Simulation summary

DFT-PBEsol run on Mn solutes at the symmetric Σ11 (113)[1-10] tilt boundary in fcc Rh, 1.19 solute atoms/nm² (remark: the same calculation in r2SCAN missed its lab check) finished: solute segregation energy from its most stable site in bulk Rh to the most favourable segregation site (negative for exothermic segregation) = -0.05 eV
RPBE on rescaled rev-vdW-DF2 geometries run on outward diffusion of C at the Ir(111) surface, 1.7 C atoms/nm², from its most stable site up to 2.15 Å deep to that on the surface finished: effective barrier for the overall process, ZPE not included = 0.32 eV
DFT-r2SCAN run on beta-gallium oxide [C2/m, #12], C-Cl pair (CO–ClO), charge state +1, at the O site coordinated by 3 Ga at 1.84–1.94 Å finished: net Bader charge of one oxygen atom located 3.7 Å from the centre of the defect = -1.31 e, net Bader charge of one oxygen atom located 3.9 Å from the centre of the defect = -1.30 e, net Bader charge of one oxygen atom located 4.0 Å from the centre of the defect = -1.29 e, net Bader charge of one gallium atom located 4.1 Å from the centre of the defect = 1.90 e, average Bader charge of 2 O atoms 4.5 Å from the defect center = -1.29 e, net Bader charge of one gallium atom located 4.7 Å from the centre of the defect = 1.98 e
DFT-r2SCAN run on amorphous InGaZnO4 (cooled at 270 K/ps), In atom (bonded to 5 O; to 6 O without the defect; 2.35 Å from the defect) at an O vacancy holding one H (charge +1; as H on metal; the missing O was bonded to 2 In and 1 Zn; nearest metals Zn at 1.9 Å, In at 2.1 Å, In at 2.3 Å, Ga at 3.2 Å and Ga at 3.3 Å) (remark: such values missed their lab check, which had only other elements; a learned potential made the glass) finished: C_Q(¹¹⁵In) = 222 MHz, EFG asymmetry parameter η = 0.40
rev-vdW-DF2 run on CH₃NHC_ads on ruthenium (10-11) finished: net charge of the adsorbed species by Bader analysis = -0.43 e, work function shift on adsorption at 1 adsorbate per 0.93 nm² = -0.90 eV, highest unscaled harmonic adsorbate frequency ω_max = 3372 cm^-1
transition-state theory with Eckart tunneling on ωB97M-V//ωB97X-D3(BJ) run on gas-phase ligand exchange SiCl4 + SiH2Cl2 → SiHCl3 + SiHCl3 (remark: not checked against measurements) finished: log₁₀ of the second-order rate constant (cm³ molecule⁻¹ s⁻¹) in the infinite-pressure limit at 100 °C = -40.9, log₁₀ of the second-order rate constant (cm³ molecule⁻¹ s⁻¹) in the infinite-pressure limit at 200 °C = -35.4, log₁₀ of the second-order rate constant (cm³ molecule⁻¹ s⁻¹) in the infinite-pressure limit at 300 °C = -31.8, log₁₀ of the second-order rate constant (cm³ molecule⁻¹ s⁻¹) in the infinite-pressure limit at 400 °C = -29.2
DFT-r2SCAN run on a-InGaO (In:Ga = 3:1), O atom (bonded to 3 In; 2.04 Å from the defect) at interstitial H (charge -1; as a hydroxyl; nearest metals In at 2.6 Å, In at 2.7 Å, In at 2.8 Å, In at 2.9 Å and In at 3.1 Å) (remark: not checked against measurements; a learned potential made the glass; it may ionize in a larger cell; metals trap two of the electrons, and in HSE06 such forms are almost never as stable as charge +1; without the cell's charged background, about 0.2 eV higher per unit of positive charge; with the core hole its sign may differ) finished: initial-state oxygen 1s core-electron binding energy minus its mean value in the film without defects = 0.09 eV, O 1s binding energy shift without final-state effects, relative to the same atom in the absence of the defect = 0.20 eV
LC-ωPBE-D3(BJ)/SMD//B3LYP-D4 run on the aqueous cleavage of the Si-O bond of Si(OH)3-OSi(OH)3 (a cluster model of SiO2) by OH⁻, 1 further explicit water, etchant at 1 mol/L, associative path (remark: this method missed its lab check; with so few waters the separated reactants lie too high, so the etchant seems too reactive) finished: Gibbs free energy of association of the separated reactants into the reactant complex at 25 °C = -49.5 kJ mol⁻¹, G_rel of the 1st TS (forming Si–O bond, 25 °C, zero at separated reactants) = 5.1 kJ mol⁻¹, ΔG of the adduct intermediate with respect to the separate reactants at 25 °C = -27.8 kJ mol⁻¹, free energy of the second transition state (Si–O bond breaking) relative to the isolated reactants at 25 °C = -8.2 kJ mol⁻¹, Gibbs free energy of the product complex relative to the separated reactants at 25 °C = -35.7 kJ mol⁻¹
DFT-r2SCAN run on extra Al atom adsorbed on the terminating Al layer of CsCl-type RuAl(111), bulk-truncated surface, most stable termination (remark: not checked against measurements; this ideal face wouldn't be stable in equilibrium; uses lower magnetic states in which it wasn't relaxed) finished: effective formation energy at 300 °C relative to the stoichiometric bulk crystal = -0.20 eV
HSE06 (relaxed in HSE06) run on N_O defect in a-In-Ga-Zn-O with a cation ratio of In:Ga:Zn = 2:2:1, on a fourfold-coordinated O site with In neighbors at 2.10, 2.11, 2.16 and 2.65 Å in the defect-free host (remark: a learned potential made the glass; not checked against measurements, and a related check on crystals missed; one site in one model) finished: correlation energy U = -0.34 eV
r2SCAN + harmonic transition-state theory run on near-interface N dangling bond back-bonded to two Si for Si₃N₄ on Si(001), 0.5 Å into the amorphous Si3N4 from interface 2, total charge 0, reaction: N• + H2 → N-H + H (remark: one path at one site in one model; the released atom ends up bonded, not free; a carrier stays in the bands, so the reacting atoms have another charge; only H's modes are counted; no tunnelling; not checked against measurements) finished: kf,H/kf,D at 125 °C = 2.9, kf,H/kf,D at 400 °C = 2.3, H/D KIE for the reverse step at 125 °C = 5.2, H/D KIE for the reverse step at 400 °C = 2.7
RPBE//rev-vdW-DF2 run on an adlayer of atomic N on Al-terminated γ-TiAl(110), 1.37 nm² cell (remark: not checked against measurements; the surface itself rearranges; lies above a mixture of thinner and denser layers in rev-vdW-DF2) finished: average formation energy per adsorbed species at 6.6 per square nanometre, relative to N₂ in the gas phase = -1.16 eV, average formation energy per adsorbed species at 8.8 per square nanometre, relative to N₂ in the gas phase = -1.10 eV
rev-vdW-DF2 run on α-cristobalite SiO2(101) with 4.9 single silanols per nm², band of the Hf-Cl stretch of Cl bonded to Hf (the lower in wavenumber of 2 such; one mode per cell) at the reacting site after the step O-HfCl3* + N2H4 → O-HfCl2(NHNH2)* + HCl (earlier: HfCl4 binds at O-H and loses Cl as HCl), 1.6 nm² cell (remark: such values missed their lab check in r2SCAN+rVV10; the product may have lower forms; less sure, as it couples to atoms that were held) finished: harmonic vibrational frequency = 309 cm^-1
rev-vdW-DF2 run on PF₂* ⟶ PF* + F* at the Ni-terminated (100) facet of δ-phase Ni₂Si (lattice constants b < a < c) (remark: not checked against measurements) finished: reaction energy relative to isolated adsorbed species, without coadsorbate interactions = -0.17 eV
r2SCAN ΔSCF on r2SCAN+rVV10 geometries run on bare Cu(111), C atom (in C2H6N; bonded to 3 H and N; one of 2 alike) of the adsorbed product of the step Ti(NMe2)4 → Ti(NMe2)3* + NMe2*, coverage 1.14 per nm² (remark: its lab check passed, but had no case like this; the product may have lower forms) finished: C 1s binding energy (referenced to the Fermi level, calibrated to one measured line) = 285.14 eV
r2SCAN with HSE06 band edges run on tungsten trioxide [P2₁/c, #14], Li interstitial (Liᵢ), using elemental reference phases for the atomic chemical potentials (remark: a lower state may be missing; not checked against measurements) finished: defect formation enthalpy with the Fermi energy at midgap = -3.82 eV, lowest-formation-energy charge state at midgap = 1 e
r2SCAN molecular dynamics run on alumina, Al knock-on, corundum, PKA CN = 6 (O), N = 190 atoms, T = 0 K, impulse ~3° off [11-20] and 29° off a PKA→ligand vector, impact parameter b = 0.2 Å for the Al atom 4.8 Å ahead (remark: this method missed its lab check in oxides; from the kinematics of one head-on collision with a free atom) finished: minimum xenon ion kinetic energy to reach the recoil threshold for any stable defect = 72.5 eV, minimum electron kinetic energy to reach the recoil threshold for any residual lattice damage = 370 keV
DFT-PBEsol run on rutile TiO2 with 2 Ga for Ti and 1 O vacancy in 8 formula units, lowest arrangement found, (110) film at 0% biaxial strain, space group P1 (remark: not checked against measurements; for one orientation of the dopants) finished: minimum Γ-point optical phonon wavenumber (23-atom cell, without LO/TO splitting) = 62 cm^-1, max. optical phonon freq. at Γ (23-atom cell, no NAC) = 834 cm^-1
DFT-r2SCAN run on monoclinic HfO2 [P21/c], P on O's site, on the O site with 3 Hf neighbours at a mean 2.08 Å, net spin 1 μB at charge 0 and 0 μB at charge -1 (remark: one charge is never the lowest (negative U); the host also self-traps holes; such barriers missed their lab check, and real ones can be far lower) finished: hole capture barrier Eb (classical, CCD, initial charge state q = -1) = 0.94 eV, Marcus barrier height for hole trapping at the defect with charge -1 = 0.76 eV
HISS + transition-state theory with a kT/h prefactor run on threefold-coordinated Si atom with one dangling bond and three N neighbours, near the interface between Si₃N₄ and the polar faces of Al₀.₂₅Ga₀.₇₅N, 5.1 Å into the amorphous Si3N4 from interface 2, the N face, (000-1), of Al0.25Ga0.75N against Si3N4, total charge 0, reaction: Si-H + H′2 → Si-H′ + HH′ (remark: one path at one site in one model; the products have a lower arrangement; not checked against measurements) finished: common logarithm of the zero-point-corrected back-reaction rate in s⁻¹ at 125 °C = 4.3, common logarithm of the zero-point-corrected back-reaction rate in s⁻¹ at 400 °C = 8.0
TASK on r2SCAN geometries run on monoclinic β-Ga₂O₃ (C2/m) with 8.33% of the Ga atoms replaced by Ti (3.2×10²¹ cm⁻³), periodic neutral impurity centers, 6 O in the first coordination shell, pristine r2SCAN lattice vectors, non-SOC calculation (remark: not checked against measurements) finished: mean energy of the second-lowest minority-spin Ti d level in the conduction band (above the valence band edge) = 7.50 eV, bottom of the second-lowest minority-spin Ti d level in the conduction band (above the valence band edge) = 6.64 eV, top of the second-lowest minority-spin Ti d level in the conduction band (above the valence band edge) = 8.95 eV, filling of the second-lowest minority-spin Ti d level in the conduction band = 0.0 %, share on Ti of the second-lowest minority-spin Ti d level in the conduction band = 56 %
DFT (LDA) run on Ruddlesden-Popper phase Sr₅Ti₄O₁₃, (001) film clamped to the lattice of SrMoO3, space group Cmc21, the ideal Ruddlesden-Popper cell's axes a ≤ b, single domain at 0 K and fixed strain (remark: the same calculation in r2SCAN+rVV10 missed its lab check; the cell is polar, so this may be a frozen ferroelectric's response) finished: mean static dielectric constant ε0 = 88.9, static dielectric constant perpendicular to the film = 34.5, static εr (E ∥ a) = 116, b-axis static dielectric constant = 116, c-axis static κ = 34.5
DFT (LDA) run on tetragonal (P42/nmc) HfO2 with In on 3.12% of the cation sites and Nb on 3.12% of the cation sites, stress-free, one quasi-random Hf30InNbO64 cell (remark: the same calculation in r2SCAN+rVV10 missed its lab check) finished: energy relative to the polar o-phase (Pca2_1) = 64.6 meV per formula unit
ωB97M-V//ωB97X-D3(BJ) run on gas-phase dissociative ionization e⁻ + AcOEt → CH3C(O)OCH2⁺ + CH3 + 2 e⁻, parent molecule: ethyl acetate finished: thermodynamic threshold (T = 0 K) = 10.94 eV
r2SCAN on HSE06 geometries run on baddeleyite (zirconia), N interstitial (Nᵢ), charge -2, spin 1/2, about C1 symmetry, nucleus: Zr with 7 O at 2.10 to 2.44 Å and 1 N at 2.17 Å, 2.17 Å from the atom with the most spin (remark: this charge is never the stable one; the isotropic part lacks core polarization; in a test radical the isotropic part was over 25% off the all-electron value) finished: b(⁹¹Zr) (axial hf coupling, A∥ = a + 2b) = -1.58 MHz
r2SCAN+rVV10 run on Pca2_1 Hf₀.₅Zr₀.₅O₂ (010) slab in vacuum (7 cation layers), adsorbate-free, polar along c, Hf and Zr ordered in alternate layers (remark: not checked against measurements) finished: layer-averaged bond length for cation layer 7 (layer 1 at the face with the higher vacuum level) = 2.079 angstrom
RPBE run on a 3-atom In cluster on Co(0001), lowest flat-lying form finished: minimum intra-cluster In-In bond length = 3.23 angstrom, minimum distance to surface Co atoms = 2.71 angstrom, Q_Bader of the cluster = 0.77 e, ms of the cluster (Hirshfeld, net) = 0.3 μ_B, adhesion energy from a single-point free-cluster reference at the supported geometry (positive if bound) = 4.97 eV
PBE0-D3(BJ)//ωB97X-D3(BJ) run on gaseous Mo(NtBu)Me⁻, triplet, anion of: (tert-butylimido)(methyl)molybdenum finished: ΔEel(triplet → quintet) = 0.17 eV
r2SCAN-D4//ωB97X-D3(BJ) run on the gas-phase dissociation AlF2I → AlF2 + I (remark: not checked against measurements) finished: dissociation energy at 0 K = 3.41 eV
harmonic transition-state theory on r2SCAN+rVV10//rev-vdW-DF2 run on the reaction C6H6* → cyclo[CCHCHCHCHCH]* + H* on Si-terminated tetragonal MoSi2(112) precovered with 16.9 Si per nm², 1.24 nm² cell (remark: the same calculation in rev-vdW-DF2 missed its lab check on clean surfaces' barriers; the layer has a lower arrangement that the search missed; the surface itself rearranges; counts from the reactant's rearranged layer; the top may be too high, as its layer is in a higher form than the reactant's) finished: log10 γ at 300 °C, γ = reaction probability per gas-surface collision = -7.7
BEEF-vdW on rescaled rev-vdW-DF2 geometries run on subsurface interstitial H under the Al(111) surface, 2.0 H atoms/nm², most stable site up to 2.15 Å deep (remark: the same calculation in rev-vdW-DF2 missed its lab check on pure metals) finished: reaction energy ΔE for 1/2 H₂(g) → absorbed H (ΔE < 0 exothermic) = 0.84 eV, relative energy vs. surface H = 0.49 eV
transition-state theory with Eckart tunneling on PW6B95-D3(BJ)//ωB97X-D3(BJ) run on silyl-transfer reaction Rh(CH₂CHCH₂)(CO)₂ + Si₂H₆ → Rh(SiH₃)(CO)₂ + SiH₃CH₂CHCH₂ in the gas phase (remark: not checked against measurements) finished: log₁₀ of the second-order rate constant (cm³ molecule⁻¹ s⁻¹) in the infinite-pressure limit at 100 °C = -19.3, log₁₀ of the second-order rate constant (cm³ molecule⁻¹ s⁻¹) in the infinite-pressure limit at 200 °C = -18.5, log₁₀ of the second-order rate constant (cm³ molecule⁻¹ s⁻¹) in the infinite-pressure limit at 300 °C = -17.9, log₁₀ of the second-order rate constant (cm³ molecule⁻¹ s⁻¹) in the infinite-pressure limit at 400 °C = -17.4